the reaction SiH3CH3* → SiH2CH3* + H* on Si-terminated tetragonal MoSi2(112) precovered with 16.9 F per nm², 1.24 nm² cell
functional: RPBE//rev-vdW-DF2
remark: the surface itself rearranges; the layer has a lower arrangement that the search missed; the layer rearranges into a higher form than its reference, and a lower one may exist; may include a further rebuilding of the surface; only an estimate, as no saddle converged; the reactant is unbound in this method, so this means little
transition-state energy relative to the adsorbed reactant: 2.05 eV

CH₃CH₂I* → CH₂CH₂I* + H* step on the (0001) facet of Ru precovered with 1.3 DMPD per nm², 1.59 nm² cell, dmpd: 2,4-dimethylpentadienyl
functional: rev-vdW-DF2
remark: this method missed its lab check on clean surfaces' barriers; the saddle is mainly another motion than the bond's breaking; a reactant or product has no intact minimum; further bonds break past the saddle
transition-state energy relative to the adsorbed reactant: 0.17 eV

elementary step SiCl₄* → SiCl₃* + Cl* on the Pt-precovered (17.7 per nm²) Si-terminated PtSi(011) surface, axes b < a < c, periodic surface cell of 1.58 square nanometres
functional: r²SCAN+rVV10//rev-vdW-DF2
remark: the same calculation in rev-vdW-DF2 missed its lab check on clean surfaces' barriers; the saddle is mainly another motion than the bond's breaking
transition-state energy relative to the adsorbed reactant: 0.25 eV
E_a,app (from the gas-phase reactant): -0.58 eV

the reaction Al(C2H5)I* → AlI* + C2H5* on Al-terminated D023-ZrAl3(110)
functional: rev-vdW-DF2
remark: this method missed its lab check
transition-state energy relative to the adsorbed reactant: 0.45 eV

CCHCHC* → 2 CHC* on Ir(100)
functional: RPBE//rev-vdW-DF2
transition-state energy relative to the adsorbed reactant: 1.37 eV

reaction Co(CH3C(O)CHC(CH2)O)(acac)* → Co(acac)* + CH3C(O)CHC(CH2)O* on Si-terminated CoSi2(111), acac: acetylacetonate
functional: r²SCAN+rVV10//rev-vdW-DF2
remark: the same calculation in rev-vdW-DF2 missed its lab check; the saddle has no imaginary mode on a rigid slab; the barrier may be too low, as DFT didn't follow the whole path
transition-state energy relative to the adsorbed reactant: 0.16 eV

reaction AlH2(hfac)* → AlH2* + hfac* on Al/Cu-terminated θ-CuAl2(101), hfac: hexafluoroacetylacetonate
functional: optB88-vdW//rev-vdW-DF2
remark: the same calculation in rev-vdW-DF2 missed its lab check; the saddle has no imaginary mode on a rigid slab; the surface itself rearranges; the barrier may be too low, as DFT didn't follow the whole path; DFT didn't follow the whole path
transition-state energy relative to the adsorbed reactant: 1.34 eV
E_a,app (from the gas-phase reactant): -0.83 eV

Al(acac)(CH₃)₂(a) → Al(CH₃)₂(a) + acac(a) on Al-terminated Ni₂Al₃(101̄1), acac: acetylacetonate
functional: optB88-vdW//rev-vdW-DF2
remark: the same calculation in rev-vdW-DF2 missed its lab check; DFT didn't follow the whole path
transition-state energy relative to the adsorbed reactant: 1.19 eV
E_a,app (from the gas-phase reactant): -1.68 eV

elementary step Hf(NH₂)Br₂* → HfBr₂* + NH₂* on HfN(100) with mixed Hf/N termination
functional: r²SCAN+rVV10//rev-vdW-DF2
remark: the same calculation in rev-vdW-DF2 missed its lab check
transition-state energy relative to the adsorbed reactant: 1.10 eV

surface reaction HCHO_ads → HCO_ads + H_ads on Mo(110) with 10.7 × 10¹⁴ cm⁻² of preadsorbed O, periodic surface cell of 1.12 square nanometres
functional: r²SCAN+rVV10//rev-vdW-DF2
remark: the same calculation in rev-vdW-DF2 missed its lab check on clean surfaces' barriers; the layer has a lower arrangement that the search missed
transition-state energy relative to the adsorbed reactant: 0.88 eV
change in apparent activation energy relative to the clean surface, both measured from the gas phase: 0.85 eV

hydrogen transfer from adsorbed Ta(CH₃O)₅(NH₃) to the N-terminated ε-TaN(101̄1) surface to form adsorbed Ta(CH₃O)₅(NH₂)
functional: r²SCAN+rVV10//rev-vdW-DF2
remark: the same calculation in rev-vdW-DF2 missed its lab check; the barrier may be too low, as DFT didn't follow the whole path
transition-state energy relative to the adsorbed reactant: 1.18 eV

Al(C2H5)2(Cp)* ⟶ Al(C₂H₅)₂* + (Cp)* on Al/Sc-terminated Al₃Sc (111)
functional: rev-vdW-DF2
remark: this method missed its lab check; an adsorbate's ring lies on the surface, and has nearly left its metal
transition-state energy relative to the adsorbed reactant: 0.15 eV

SiBr₃(ads) → SiBr₂(ads) + Br(ads) on Si-terminated Mo₅Si₃(110)
functional: rev-vdW-DF2
remark: this method missed its lab check; further bonds break past the saddle
transition-state energy relative to the adsorbed reactant: 0.14 eV

the reaction SiH3Cl* → SiH3* + Cl* on Co/Si-terminated CoSi(100) precovered with 0.6 iPr-dad per nm², 1.56 nm² cell, iPr-dad: 1,4-diisopropyl-1,4-diazabutadiene
functional: r²SCAN+rVV10//rev-vdW-DF2
remark: the same calculation in rev-vdW-DF2 missed its lab check on clean surfaces' barriers; it may split as it lands; the slab's lower magnetic state isn't used
transition-state energy relative to the adsorbed reactant: 0.34 eV

reaction TiI4* → TiI3* + I* on Al-terminated γ-TiAl(110) precovered with 3.7 CH3CH(CH2)CH3 per nm², periodic surface cell of 1.37 square nanometres
functional: r²SCAN+rVV10//rev-vdW-DF2
remark: the same calculation in rev-vdW-DF2 missed its lab check on clean surfaces' barriers; the surface itself rearranges; the energy of spin polarization is rev-vdW-DF2's; an adsorbed state may be short-lived; the layer rearranges into a higher form than its reference, and a lower one may exist; may include a further rebuilding of the surface; the slab's lower magnetic state isn't used; DFT didn't follow the whole path
transition-state energy relative to the adsorbed reactant: 1.24 eV

Al(C₂H₅)₃(ads) → Al(C₂H₅)₂(ads) + C₂H₅(ads) on the Al-terminated (100) surface of RuAl at a CO precoverage of 7.4 nm⁻², periodic surface cell of 1.07 square nanometres
functional: RPBE//rev-vdW-DF2
remark: the layer rearranges into a lower form than its reference; the barrier may be too high, as the path starts above the reactants' lowest state; the surface itself rearranges; the layer rearranges into a higher form than its reference, and a lower one may exist; an earlier saddle may be higher; the reactant is unbound in this method, so this means little
transition-state energy relative to the adsorbed reactant: 1.45 eV

reaction MeCpH* → (MeCp)* + H* on Si-terminated HfSi(210) (axes b < c < a), MeCpH: 1-methylcyclopentadiene
functional: optB88-vdW//rev-vdW-DF2
remark: the same calculation in rev-vdW-DF2 missed its lab check; the saddle is mainly another motion than the bond's breaking
transition-state energy relative to the adsorbed reactant: 0.52 eV
E_a,app (from the gas-phase reactant): -0.70 eV

the reaction Cu(dmap)2* → Cu(CH3N(CH3)CH2C(CH3)O)(dmap)* + H* on Al/Cu-terminated η2-CuAl(001) (axes b < c < a), dmap: 1-dimethylamino-2-propoxide
functional: RPBE//rev-vdW-DF2
remark: it probably has a faster way to split
transition-state energy relative to the adsorbed reactant: 1.62 eV
E_a,app (from the gas-phase reactant): -1.10 eV

reaction HI* → H* + I* on Ru/Si-terminated CsCl-type RuSi(110) precovered with 5.1 I per nm², periodic surface cell of 0.97 square nanometres
functional: RPBE//rev-vdW-DF2
remark: the reactant is unbound in this method, so this means little
transition-state energy relative to the adsorbed reactant: 0.29 eV

dissociation of adsorbed Ti(C₆H₆)₂ into adsorbed Ti(C₆H₆) and C₆H₆ on the Si-terminated (111) surface of C54 TiSi₂ carrying 8.8 Si adatoms per nm², periodic surface cell of 1.82 square nanometres
functional: optB88-vdW//rev-vdW-DF2
remark: the same calculation in rev-vdW-DF2 missed its lab check on clean surfaces' barriers; the search may have missed a lower arrangement of the layer; DFT didn't follow the whole path
transition-state energy relative to the adsorbed reactant: 0.79 eV
E_a,app (from the gas-phase reactant): -1.28 eV

CH₃NNH* dissociation to CH₃NN* + H* at the (111) surface of platinum
functional: r²SCAN+rVV10//rev-vdW-DF2
remark: the same calculation in rev-vdW-DF2 missed its lab check
transition-state energy relative to the adsorbed reactant: 0.65 eV
E_a,app (from the gas-phase reactant): -1.33 eV

reaction NiCp(NO)* → Ni(cyclo[CCHCHCHCH])(NO)* + H* on Si-terminated NiSi2(111) precovered with 5.2 I per nm², periodic surface cell of 1.15 square nanometres
functional: rev-vdW-DF2
remark: this method missed its lab check on clean surfaces' barriers; an adsorbed state may be short-lived
transition-state energy relative to the adsorbed reactant: 1.30 eV

dissociation of surface-bound SiHN(C(CH₃)(NCH₃))(CH₃) into surface-bound SiN(C(CH₃)(NCH₃))(CH₃) and H on Ni/Si-terminated NiSi(010) (axes b < a < c)
functional: r²SCAN+rVV10//rev-vdW-DF2
remark: the same calculation in rev-vdW-DF2 missed its lab check
transition-state energy relative to the adsorbed reactant: 0.66 eV

SiCl₃–H bond-breaking step SiHCl₃* → SiCl₃* + H* on Si-terminated TaSi₂(101̄2) with 7.9 CH₃O nm⁻² preadsorbed, periodic surface cell of 1.53 square nanometres
functional: optB88-vdW//rev-vdW-DF2
remark: the same calculation in rev-vdW-DF2 missed its lab check on clean surfaces' barriers; the surface itself rearranges; the layer rearranges into a lower form than its reference; an adsorbed state may be short-lived; the layer has a lower arrangement that the search missed; counts from the reactant's rearranged layer; the search may have missed a lower arrangement of the layer; may include a further rebuilding of the surface; the barrier may be too low, as DFT didn't follow the whole path
transition-state energy relative to the adsorbed reactant: 0.56 eV

the reaction SiFI* → SiF* + I* on Si-terminated ZrSi2(021) (axes c < a < b)
functional: r²SCAN+rVV10//rev-vdW-DF2
remark: the same calculation in rev-vdW-DF2 missed its lab check
transition-state energy relative to the adsorbed reactant: 0.29 eV

the reaction SiCl3F* → SiCl2F* + Cl* on Si/Ti-terminated Ti5Si3(0001)
functional: RPBE//rev-vdW-DF2
remark: the program warned about an electronic state; the barrier may be too low, as DFT didn't follow the whole path
transition-state energy relative to the adsorbed reactant: 0.00 eV
E_a,app (from the gas-phase reactant): -1.02 eV

the reaction RhCl(PF3)2* → Rh(PF3)2* + Cl* on Rh(111) precovered with 15.9 Zn per nm², 1.57 nm² cell
functional: r²SCAN+rVV10//rev-vdW-DF2
remark: the same calculation in rev-vdW-DF2 missed its lab check on clean surfaces' barriers; it may split as it lands; the slab's lower magnetic state isn't used
transition-state energy relative to the adsorbed reactant: 0.07 eV

CHCCC_ad → CCCC_ad + H_ad on the (010) facet of ScSi terminated by both Sc and Si (axis lengths c < a < b)
functional: r²SCAN+rVV10//rev-vdW-DF2
remark: the same calculation in rev-vdW-DF2 missed its lab check
transition-state energy relative to the adsorbed reactant: 1.28 eV

SiHCl₃(ads) → SiHCl₂(ads) + Cl(ads) on Si-terminated tetragonal WSi₂(112), N(CH₃)₂-precovered at 4.0 nm⁻², periodic surface cell of 1.24 square nanometres
functional: rev-vdW-DF2
remark: this method missed its lab check on clean surfaces' barriers; the barrier may be too low, as DFT didn't follow the whole path
transition-state energy relative to the adsorbed reactant: 1.01 eV
reverse barrier referenced to the products adsorbed separately: 1.69 eV
E_a,app (from the gas-phase reactant): 0.64 eV

dissociation of adsorbed AlH(CH₃)₂ into adsorbed Al(CH₃)₂ and H on Al/Ir-terminated IrAl(110) at a preadsorbed Ir coverage of 15.6 nm⁻², periodic surface cell of 1.02 square nanometres
functional: RPBE//rev-vdW-DF2
remark: a bond is so stretched that an adsorbate may be little more than its pieces; a pose with a barely broken bond is lower; an adsorbed state may be short-lived; it may split as it lands
transition-state energy relative to the adsorbed reactant: 0.43 eV

Cl transfer to the surface (SiHCl₃* → SiHCl₂* + Cl*) on the Si-terminated Mo₃Si(110) slab with a preadsorbed I layer of 5.9 atoms nm⁻², periodic surface cell of 1.35 square nanometres
functional: RPBE//rev-vdW-DF2
remark: the layer rearranges into a higher form than its reference, and a lower one may exist; only an estimate, as no saddle converged; the reactant is unbound in this method, so this means little
transition-state energy relative to the adsorbed reactant: 3.29 eV